| Compound | Case | Method | Average Bader charge of Ce [e] | Average Bader charge of Hf [e] | Average Bader charge of Zr [e] | Average Bader charge of O [e] |
|---|---|---|---|---|---|---|
| Ce:Hf₀.₅Zr₀.₅O₂ in the antipolar Pbca phase, 6.25 cation% Ce | lattice-matched to the polar phase's (001) plane under +3% biaxial strain, own minimum-energy orientation, cation disorder from a single Hf₁₅Zr₁₅Ce₂O₆₄ SQS | r²SCAN+rVV10 | 2.41 | 2.73 | 2.69 | -1.35 |